First-principles data

PBE run on Pb2ZrTiO6 (space group Pmm2), +1% uniaxial strain along [001] finished: largest Pb–ligand distance in the first coordination shell = 2.552 angstrom, strain averaged over the two transverse directions = -0.242 %